Within r²SCAN, an In atom (with a share of the trapped electrons; neighbours O at 2.18, 2.21, 2.27, 2.29 and 2.33 Å; nearest metal In at 2.88 Å; 3.69 Å from the defect) at interstitial H (charge -1; as a hydroxyl; nearest metals Zn at 2.3 Å, Zn at 2.5 Å, In at 2.8 Å, In at 2.8 Å and Zn at 2.9 Å) in a-InGaZnO (In:Ga:Zn = 3:1:2) (remark: such values missed their lab check, which had only other elements; a learned potential made the glass; it may ionize in a larger cell; metals trap two of the electrons, and in HSE06 such forms are almost never as stable as charge +1) is found to have a ¹¹⁵In quadrupole coupling C_Q (eQV_zz/h) of -99 MHz and an electric field gradient asymmetry parameter of 0.04. substitutional defect Y_Se in an unsupported 2H-MoSe2 sheet one monolayer thick was studied in r²SCAN+rVV10 (remark: not checked against measurements), where its formation energy when neutral (from hcp Y and solid Se) equals 1.31 eV. the dissociation of adsorbed CH3OH into adsorbed CH2OH and H on Mo(110) with 1.7 preadsorbed ethylbenzene molecules per nm² (1.75 nm² cell, PhEt: ethylbenzene) was studied in harmonic transition-state theory on rev-vdW-DF2 (remark: this method missed its lab check on clean surfaces' barriers; the search may have missed a lower arrangement of the layer; any barrier to entering the layer is left out), where its log10 γ (reaction probability per gas-phase collision with the surface, no blocking by the layer, 300 °C) equals -3.2. Within PBE0-D3(BJ), the gas-phase reaction LaCl3(PH3) → LaCl3 + PH3 (remark: not checked against measurements) is found to have a DH_298 (bond dissociation enthalpy) of 66.5 kJ mol⁻¹ and a ΔS of reaction at T = 298 K and p = 1 bar of 134 J/(mol K). Within r²SCAN-D4//ωB97X-D3(BJ), the gas-phase dissociative electron attachment e⁻ + SiMe3(OMe) → SiMe3⁻ + OCH3 (remark: not checked against measurements) is found to have a thermodynamic threshold energy at 0 K of 4.02 eV. Within rev-vdW-DF2, the bond scission of adsorbed CCH2OH that gives CCHOH* and H* on ruthenium (0001) (remark: not checked against measurements) is found to have a ΔE of reaction with adsorbates at infinite separation of -0.45 eV. Within ωB97M-V//ωB97X-D3(BJ), gaseous Mo(MeCp)(NO)⁺ (cation of: (methylcyclopentadienyl)(nitrosyl)molybdenum) (remark: spin-contaminated) is found to have a spin multiplicity of the ground state of 2. Within rev-vdW-DF2, gaseous Al(hfac)3 (from the crystal with space group P21/c, 4 formula units per primitive cell, hypothetical packing copied from the Cr analogue) is found to have an electric dipole moment of 0.22 D, a lowest harmonic vibrational wavenumber of 2 cm^-1 and an Al-O bond length (avg.) of 1.891 angstrom. Within HISS + one-dimensional multiphonon theory with HSE06 coupling, Ir_Si in β-Si3N4 (net spin 1 μB at charge 0 and 2 μB at charge -1) (remark: the spin is unsure; from an extrapolated curve; other routes probably dominate; such values missed their lab check badly, and real capture can be far faster) is found to have a direct nonradiative multiphonon hole capture cross section at T = 300 K, initial charge state -1 of 3e-24 cm². the gas-phase reaction Ru(EtCp)Me(CO)2 + NH3 → Ru(EtCp)(NH2)(CO)2 + CH4 was studied in transition-state theory on ωB97M(2)//PBE0-D3(BJ) (remark: not checked against measurements; the barrier from the reactants' complex may be much higher), where its log10 of the reaction frequency per molecule (s⁻¹) in 100 Pa of co-reactant at 200 °C equals -24.6, its log10 of the reaction frequency per molecule (s⁻¹) in 100 Pa of co-reactant at 300 °C equals -19.8 and its log10 of the reaction frequency per molecule (s⁻¹) in 100 Pa of co-reactant at 400 °C equals -16.4. C_O in monoclinic Ga2O3 (on the O site with 3 Ga neighbours at a mean 1.91 Å, net spin 1 μB at charge +3 and 0 μB at charge +2, in a metastable form at charge +3) was studied in DD-r²SCAN (remark: it has rearranged away from the named sites; one charge is never the lowest (negative U); from an extrapolated curve; such barriers missed their lab check, and real ones can be far lower), where its classical electron-capture energy barrier from the crossing of the configuration-coordinate curves, initial charge +3 equals 0.39 eV. Within RPBE//rev-vdW-DF2, the dissociation of adsorbed AlH2I into adsorbed AlHI and H on the Al/Sc-terminated Al3Sc(111) surface (remark: this method puts whole depositions too far uphill) is found to have a ΔE of reaction with adsorbates at infinite separation of -0.53 eV. the third activated complex formed as the OH⁻ ion breaks the Si–N bond of Si(OH)3-NH2 (a cluster mimicking silicon nitride) in aqueous solution (4 further explicit waters, etchant at 1 mol/L, associative path; at this point: H transfer) was studied in ωB97M-V/SMD//B3LYP-D4, where its Wiberg bond index (WBI) for the Si-N bond to the departing group equals 0.38, its IAO charge on the central Si atom equals 1.84 e and its IAO atomic charge on the departing N atom equals -0.76 e. Within transition-state theory on rev-vdW-DF2//r²SCAN+rVV10, the reaction hexyne → C6H9* + H* (by C-H scission; hexyne = 3-hexyne) on bare Cu(111) (0.88 nm² cell, gas at 10 Pa) (remark: this method missed its lab check on sticking probabilities) is found to have an Arrhenius Ea of the reaction from the adsorbed state at 250 °C of 1.06 eV, a lg(k/s⁻¹) for the reaction starting from the adsorbed state, 250 °C of 3.4, a log10(k_rev/s⁻¹) at 250 °C of 7.8 and a base-10 logarithm of the reactive sticking coefficient, 250 °C of -2.0. The reaction Si-O + HF → Si-F + H-O of one molecule with one Si-O bond in a-SiOCN containing 11 at.% H (Si40O40N18C10H14 cell) (at one 1.63 Å bond picked as typical, with the attacked Si bonded to 2 O, 1 N and 1 C, and the leaving O to 2 Si at an angle of 126° to the bond) was studied in r²SCAN+rVV10 (remark: this method missed its lab check on reaction energies; the glass is a bond-switching model; the attacked bond doesn't fully break), where its reaction free energy (25 °C, 1 bar of each gas) equals 1.00 eV, its reaction free energy (400 °C, 1 bar of each gas) equals 1.58 eV and its reaction free energy (900 °C, 1 bar of each gas) equals 2.35 eV. near-interface V_O, amorphous HfO2 on 1L MoS2 (1.1 Å into the amorphous HfO2 from interface 1, at a site bonded to 2 Hf, Fermi level at the VBM of monolayer MoS2, against O2 molecules) was studied in r²SCAN+rVV10 (remark: one site in one model; the defect moves or rebonds away from this site; not converged with the cell's size; not checked against measurements), where its formation energy, charge state 0 equals 5.41 eV. Within HSE06 at r²SCAN's lattice, O_i–Mg_Zn in InGaZnO4 (space group P2/m, No. 10) (Ga and Zn ordered in rows, charge +2, C1 symmetry, local vibrational mode: the only one) (remark: its lab check passed, but had no case like this) is found to have a harmonic vibrational frequency of 979 cm^-1. The band of the antisymmetric Si-H stretch of SiH2 bonded to Cl and Sn (one mode per cell) at the reacting site after the step SiH2Cl2(g) → SiH2Cl* + Cl* (at the two atoms of one dimer (bare Si and bare Sn)) on otherwise H-covered Si(001)-2×1 (2.4 nm² cell) was studied in rev-vdW-DF2 (remark: not checked against measurements; the product may have lower forms), where its surface-normal component of the infrared intensity per cell equals 7.5 km/mol. Within ωB97X-D3(BJ), gaseous Si(NCO)2⁺ (doublet, cation of: bis(isocyanato)silicon) is found to have a r(Si-N) (center to ligand) of 1.636 angstrom and a θ(N–Si–N) of 117 deg. LiPtIn2 (space group Fm-3m, No. 225) was studied in RPBE + Boltzmann transport with electron-phonon scattering (remark: the same calculation in r2SCAN missed its lab check), where its intrinsic (phonon-limited) resistivity ρ at 295 K equals 9.36 μΩ cm and its electron mean free path at 295 K, ρλ/ρph equals 13.9 nm. An O atom (of a hydroxyl; neighbours Ga at 1.88 Å (which has 4 O), Ga at 2.12 Å (5 O), In at 2.39 Å (6 O); H at 0.999 Å; 1.0 Å from the defect) at interstitial H (charge +1; as a hydroxyl; nearest metals Ga at 2.3 Å, Ga at 2.3 Å, Ga at 2.5 Å, Ga at 2.9 Å and In at 3.2 Å) in amorphous In-Ga oxide (In:Ga = 1:1) was studied in LAK with a full core hole on r²SCAN geometries (remark: such values missed their lab check; a learned potential made the glass), where its O K-edge onset energy relative to that of the same atom in the defect-free cell equals 1.45 eV and its shift of the intensity-weighted mean energy of the O K-edge absorption vs. the same atom with the defect absent equals 0.93 eV. the layered Ruddlesden-Popper perovskite Sr2TiO4 ((001) film at -2% biaxial strain, space group I4/mmm) was studied in GGA-PBEsol (remark: not checked against measurements), where its wavenumber of the lowest-lying optic mode at the Brillouin-zone centre (28-atom cell, no LO–TO splitting) equals 52 cm^-1 and its frequency of the highest zone-center optical mode (28 atoms per cell, no LO/TO splitting) equals 880 cm^-1. Within transition-state theory on r²SCAN+rVV10, MoCl5 adsorbed on bare WC(0001), ending in W (0.88 nm² cell, gas at 10 Pa) (remark: not checked against measurements; a lower, reacted state exists; the adsorbed molecule has a nearly broken bond) is found to have a log10(equilibrium coverage) of the molecularly adsorbed species at 250 °C, as a fraction of sites and with reactions neglected of 0.0. Within r²SCAN on r²SCAN+rVV10 geometries, a Pbcn ZrO2 (101) slab in vacuum (8 cation layers) (indexed on a 5.0 × 5.6 × 5.2 Å cell, with 3 H2O taken up on each face per 41 Å² cell) (remark: not checked against measurements; the Pbcn crystal isn't quite a minimum; sensitive to the arrangement of H) is found to have a magnitude of the vacuum potential step across the slab of 0.00 eV. A surface Hf atom (bonded to 6 O, and to O of the adsorbate; 3.3 Å below the adsorbate-free surface's top heavy atom; one of 2 alike) beside intact adsorbed hexafluoroacetylacetone (enol) on a-HfO2 (6.7 OH/nm²) (coverage 0.84 per nm²) was studied in r²SCAN on r²SCAN+rVV10 geometries (remark: one small patch, and a learned potential made the glass; at best metastable, as a reacted form is lower; a bond of the surface opens), where its Q_Bader of Hf (ground state) equals 2.61 e, its Bader charge on Hf in the core-hole state, including the charge of the hole equals 2.74 e and its range of initial-state Hf 4f7/2 core-level shifts among like atoms (max − min) equals 0.12 eV. Within r²SCAN, wurtzite AlN with Zn on 4.17% of the cation sites and Si on 4.17% of the cation sites (stress-free, one quasi-random Al44Zn2Si2N48 cell) (remark: the same calculation in r2SCAN+rVV10 missed its lab check) is found to have an εxx^∞ (x ⊥ c) of 4.24 and an optical dielectric constant along the c-axis of 4.43. Butanal adsorbed on clean Co(0001) surface (0.84 nm² cell) was studied in transition-state theory on rev-vdW-DF2//r²SCAN+rVV10 (remark: this method missed its lab check on desorption), where its molecular desorption activation energy from the local Arrhenius slope at 250 °C equals 0.95 eV, its log10 of the first-order rate constant for molecular desorption in s⁻¹ at 150 °C equals 6.7, its log10 of the first-order rate constant for molecular desorption in s⁻¹ at 250 °C equals 8.9, its log10 of the first-order rate constant for molecular desorption in s⁻¹ at 350 °C equals 10.4 and its log10 of the first-order rate constant for molecular desorption in s⁻¹ at 450 °C equals 11.4. A surface Al atom (bonded to 3 O, and to 2 Cl of the adsorbate; 0.5 Å above the adsorbate-free surface's top heavy atom) beside reacted Si2Cl6 (split into Cl5Si2 (on Al and O) and Cl (on Al)) on clean (0001) face of Al2O3 in the alpha phase (coverage 0.73 per nm²) was studied in HSE06 ΔSCF on r²SCAN+rVV10 geometries (remark: its lab check passed, but had no case like this; its calibration, in a metal, may not carry over; other products may be lower), where its BE(Al 2p3/2) relative to E_vac of the surface prior to adsorption (single-line experimental calibration) equals 79.25 eV. Within rev-vdW-DF2, the reaction Ni(dmap)* → Ni(CH3N(CH3)CHCH(CH3)O)* + H* on Si-terminated NiSi2(111) (dmap: 1-dimethylamino-2-propoxide) (remark: this method missed its lab check; the barrier may be too low, as DFT didn't follow the whole path) is found to have an activation energy (Ea) relative to the adsorbed reactant state of 1.87 eV. benzene adsorbed on bare Rh(111) (coverage 1.01 per nm², intact) was studied in rev-vdW-DF2 (remark: the same calculation in r2SCAN+rVV10 missed its lab check), where its adsorption energy, defined as E(adsorbate/surface) − E(surface) − E(free adsorbate) equals -2.41 eV. Within PBE0-D3(BJ), the gas-phase reaction HfCl3Br → HfCl3 + Br (remark: not checked against measurements) is found to have a DH_298 (bond dissociation enthalpy) of 431.2 kJ mol⁻¹ and a ΔS of reaction at T = 298 K and p = 1 bar of 133 J/(mol K). Within LDA, ZnO (wurtzite) ((0001) film at +3% biaxial strain) (remark: not checked against measurements) is found to have a unit-cell parameter a of 3.283 angstrom and a cell length c of 4.984 angstrom.